Task: estimate the LDA result for Si_{C} (next to 3 Mo and 3 Ta) in MoTa3C2 in No. 156 (1 of 8 replaced).
Answer: density of states within about 0.4 eV of the Fermi level 0.395 states/eV per atom

Task: estimate the GAM result for V_{Zn}^× in ZnRuSr2O6 in No. 87 (40-atom supercell).
Answer: density of states within about 0.4 eV of the Fermi level 0.379 states/eV per atom, spin polarisation near the Fermi level 74.72 %, net spin moment of the cell 6.001 μB and largest spin moment on one atom 1.151 μB

Task: estimate the LDA result for Al6Cu3Rh in No. 156.
Answer: density of states within about 0.4 eV of the Fermi level 0.198 states/eV per atom

Task: estimate the HSE06 result for V_{La}^× (5-fold site) in La8As3P3N in No. 166 (30-atom supercell).
Answer: density of states within about 0.4 eV of the Fermi level 0.347 states/eV per atom

Q: What does BEEF-vdW give for GaAgZr6 in No. 200?
A: The density of states within about 0.4 eV of the Fermi level is 1.019 states/eV per atom.

Task: estimate the HSE06 result for Te substituting for Se in Sc5SeS4 in R-3m (1 in 4).
Answer: density of states within about 0.4 eV of the Fermi level 0.429 states/eV per atom

Task: estimate the vdW-DF2 result for In2Y6CO in No. 225.
Answer: density of states within about 0.4 eV of the Fermi level 0.424 states/eV per atom

Q: What does MS-B86bl give for a neutral Ba-on-Ca antisite in BaSr4Ca4 in I4/mmm (27-atom cell)?
A: The density of states within about 0.4 eV of the Fermi level is 1.217 states/eV per atom.

Task: estimate the HSE12s result for Pt3Si in No. 140.
Answer: density of states within about 0.4 eV of the Fermi level 0.241 states/eV per atom

Q: What does LDA give for Ta3Nb4N7 in Amm2?
A: The density of states within about 0.4 eV of the Fermi level is 0.133 states/eV per atom.

Q: What does r²SCAN give for NbRb2Cl6 in No. 225?
A: The density of states within about 0.4 eV of the Fermi level is 0.809 states/eV per atom.

Q: What does r2SCAN+rVV10 give for Rh_{Co}^× in CoRhY2C in No. 123 (30-atom supercell)?
A: The density of states within about 0.4 eV of the Fermi level is 0.573 states/eV per atom.

Task: estimate the GGA-PBEsol result for Pb_{Al} in AlPd6Mo in No. 123 (1 of 4 replaced).
Answer: density of states within about 0.4 eV of the Fermi level 0.701 states/eV per atom, spin polarisation near the Fermi level 13.44 %, net spin moment of the cell 2.601 μB and largest spin moment on one atom 0.534 μB

Q: What does AM05 give for a neutral N interstitial in Zr4AlAs in P4/mcc (24-atom cell)?
A: The density of states within about 0.4 eV of the Fermi level is 0.696 states/eV per atom.

Task: estimate the HISS result for AgHfGe2 in No. 129.
Answer: density of states within about 0.4 eV of the Fermi level 0.327 states/eV per atom

Q: What does r²SCAN give for V_{Ag}^× in InCu4Ag in No. 216 (24-atom supercell)?
A: The density of states within about 0.4 eV of the Fermi level is 0.345 states/eV per atom.

Task: estimate the HSE06 result for Ca_{Mg} in ordered Mg0.5Zn0.5Ag in No. 225 (1 of 8 replaced).
Answer: density of states within about 0.4 eV of the Fermi level 0.252 states/eV per atom

Task: estimate the r2SCAN-L result for Al2Ta3Zr3C4 in No. 156.
Answer: density of states within about 0.4 eV of the Fermi level 0.322 states/eV per atom

Task: estimate the r2SCAN+D3(BJ) result for Sb_{S} (site 1 of 3) in Pt3TeS3Se2 in No. 156 (1 of 12 replaced).
Answer: density of states within about 0.4 eV of the Fermi level 0.211 states/eV per atom

Task: estimate the HSE06 result for V_{Rh}^× (site 1 of 2) in Al5PtRh4 in No. 123 (40-atom supercell).
Answer: density of states within about 0.4 eV of the Fermi level 0.239 states/eV per atom

Task: estimate the GGA-PBEsol result for a neutral Si vacancy (next to 4 Ge) in Si4CGe3 in P-4m2 (64-atom cell).
Answer: density of states within about 0.4 eV of the Fermi level 0.139 states/eV per atom

Task: estimate the GGA-PBEsol result for Hf substituting for Zr in ZrTa2Si2 in P4/mbm (1 in 6).
Answer: density of states within about 0.4 eV of the Fermi level 0.332 states/eV per atom

Q: What does GGA-PBEsol give for La_{Ga}^× (site 1 of 4) in Ga5Au3La2 in No. 115 (30-atom supercell)?
A: The density of states within about 0.4 eV of the Fermi level is 0.444 states/eV per atom.

Q: What does r2SCAN+D3(BJ) give for Ag6Cu in I4/mmm?
A: The density of states within about 0.4 eV of the Fermi level is 0.257 states/eV per atom.